Calculations on TlCaCeBr6 (space group P-31c) with r2SCAN+U yield a heat of formation of -1.98 eV/atom.
Calculations on Zr2Be2Cd (space group Cmmm) with DFT-r2SCAN yield a heat of formation of -0.20 eV/atom.
Calculations on Mn(PO4)F (space group P21/c) with r2SCAN+U yield a heat of formation of -2.24 eV/atom.
With DFT-r2SCAN, we obtain for LaPd2Al (space group Pnma) a heat of formation of -0.91 eV/atom.
With DFT-r2SCAN, we obtain for SrZn2Sn2 (space group P4/nmm) a heat of formation of -0.40 eV/atom.
Calculations on NaAgMoBr6 (space group P-31c) with r2SCAN+U+rVV10 yield a heat of formation of -0.82 eV/atom.
With DFT-r2SCAN, we obtain for Y2Os2Ge2B (space group C2/m) a heat of formation of -0.72 eV/atom.
With r2SCAN+rVV10, we obtain for OsF6 (space group Pnma) a heat of formation of -1.91 eV/atom.
With DFT-r2SCAN, we obtain for Sr2Pt2Ge (space group Fdd2) a heat of formation of -0.94 eV/atom.
Calculations on Ni4Ir2Pt3 (space group C2/m) with DFT-r2SCAN yield a heat of formation of -0.03 eV/atom.
Calculations on Y2Au3ZnAl4 (space group P-4m2) with DFT-r2SCAN yield a heat of formation of -0.72 eV/atom.
Calculations on Sr2MnInTe5 (space group Cmc21) with r2SCAN+rVV10 yield a heat of formation of -1.08 eV/atom.
With DFT-r2SCAN, we obtain for Li2SrIrF8 (space group P-1) a heat of formation of -2.78 eV/atom.
Calculations on La8CoAg2 (space group C2/m) with DFT-r2SCAN yield a heat of formation of -0.09 eV/atom.
Calculations on La2Au4Zn3Ga (space group P-4m2) with DFT-r2SCAN yield a heat of formation of -0.65 eV/atom.
Calculations on SbSeBr (space group Pnma) with r2SCAN+rVV10 yield a heat of formation of -0.48 eV/atom.
Calculations on Tl3Zn2SnF9 (space group P-3m1) with DFT-r2SCAN yield a heat of formation of -2.26 eV/atom.
With DFT-r2SCAN, we obtain for Ca2Rh3IrGa4 (space group P-4m2) a heat of formation of -0.73 eV/atom.
With DFT-r2SCAN, we obtain for Ca8PdPt5 (space group I-4) a heat of formation of -0.82 eV/atom.
Calculations on LuFe4Ge2 (space group P42/mnm) with DFT-r2SCAN yield a heat of formation of -0.25 eV/atom.
With r2SCAN+rVV10, we obtain for Cu2NiGeTe4 (space group I-42m) a heat of formation of -0.09 eV/atom.
Calculations on Na3Cd2TcO6 (space group C2/m) with DFT-r2SCAN yield a heat of formation of -1.58 eV/atom.
Calculations on LiNiNp2S5 (space group Cmc21) with DFT-r2SCAN yield a heat of formation of -1.56 eV/atom.
With DFT-r2SCAN, we obtain for CaPaNi2P2 (space group P-3m1) a heat of formation of -1.16 eV/atom.
With r2SCAN+U, we obtain for Fe2O(PO4) (space group Pnma) a heat of formation of -2.08 eV/atom.
With r2SCAN+rVV10, we obtain for Hg2SICl (space group C2/m) a heat of formation of -0.43 eV/atom.
Calculations on Na2PuHfS4 (space group P2/m) with DFT-r2SCAN yield a heat of formation of -1.79 eV/atom.
Calculations on CrFeIr6 (space group P4/mmm) with DFT-r2SCAN yield a heat of formation of -0.16 eV/atom.
With r2SCAN+rVV10, we obtain for Nb2MoSe2S4 (space group Cm) a heat of formation of -1.07 eV/atom.
Calculations on ZrCo3Ge2 (space group C2/m) with DFT-r2SCAN yield a heat of formation of -0.33 eV/atom.
Calculations on V5Fe5Si6 (space group Amm2) with DFT-r2SCAN yield a heat of formation of -0.41 eV/atom.
Calculations on Y4CoPd3 (space group Pmm2) with DFT-r2SCAN yield a heat of formation of -0.67 eV/atom.